First-principles data

According to BEEF-vdW, on RPBE's structures, the (11-20) facet of Mo2NbTi2 [R-3m] has a H adsorption energy (BEEF-vdW) of -0.88 eV. According to BEEF-vdW, on RPBE's structures, the (001) facet of N5Ti8 [P-4m2] has a H adsorption energy (BEEF-vdW) of -0.67 eV. According to BEEF-vdW, on RPBE's structures, the (131) facet of C5HfTa5 [Cm] (slab: large) has a H adsorption energy (BEEF-vdW) of -0.30 eV. According to BEEF-vdW, on RPBE's structures, the (10-10) facet of CuO6Ru2 [P321] has a H adsorption energy (BEEF-vdW) of -0.94 eV, a S adsorption energy (BEEF-vdW) of -0.07 eV and a hydrogen adsorption energy minus sulfur adsorption energy with the BEEF-vdW functional of -0.87 eV. According to BEEF-vdW, on RPBE's structures, the (121) facet of Fe4Ga [I4/m] has a H adsorption energy (BEEF-vdW) of -0.60 eV, a N adsorption energy (BEEF-vdW) of -0.71 eV and a hydrogen adsorption energy minus nitrogen adsorption energy with the BEEF-vdW functional of 0.11 eV. According to BEEF-vdW, on RPBE's structures, the (10-10) facet of Sc6Te2Zn [P-62m] (slab: large) has a H adsorption energy (BEEF-vdW) of -1.16 eV, a S adsorption energy (BEEF-vdW) of -3.86 eV and a hydrogen adsorption energy minus sulfur adsorption energy with the BEEF-vdW functional of 2.70 eV. At the BEEF-vdW, on RPBE's structures level, the (110) facet of Cu3S4Sb [P-43m] (slab: large) shows a H adsorption energy (BEEF-vdW) of -0.50 eV. According to BEEF-vdW, on RPBE's structures, the (10-11) surface of AlB2-type ZrB2 [P6/mmm] has a H adsorption energy (BEEF-vdW) of -0.99 eV, an E_ads of OH (BEEF-vdW) of -1.74 eV and a BEEF-vdW adsorption energy of H relative to that of OH of 0.74 eV. According to BEEF-vdW, on RPBE's structures, the (001) facet of Co9Si4 [I4/mcm] has a H adsorption energy (BEEF-vdW) of -0.31 eV, a S adsorption energy (BEEF-vdW) of -1.83 eV and a hydrogen adsorption energy minus sulfur adsorption energy with the BEEF-vdW functional of 1.52 eV. At the BEEF-vdW, on RPBE's structures level, the (311) facet of BRuTa [Pmma] (slab: large) shows a H adsorption energy (BEEF-vdW) of -0.82 eV, a N adsorption energy (BEEF-vdW) of -1.78 eV and a hydrogen adsorption energy minus nitrogen adsorption energy with the BEEF-vdW functional of 0.967 eV. At the BEEF-vdW, on RPBE's structures level, the (100) facet of Bi12CsPd4 [Im-3] shows a H adsorption energy (BEEF-vdW) of 0.28 eV, an E_ads of CO (BEEF-vdW) of -0.47 eV and a BEEF-vdW adsorption energy of H relative to that of CO of 0.75 eV. At the BEEF-vdW, on RPBE's structures level, the (001) surface of Pd13S2 [P-1] shows a H adsorption energy (BEEF-vdW) of -0.25 eV, a S adsorption energy (BEEF-vdW) of -1.39 eV and a hydrogen adsorption energy minus sulfur adsorption energy with the BEEF-vdW functional of 1.14 eV.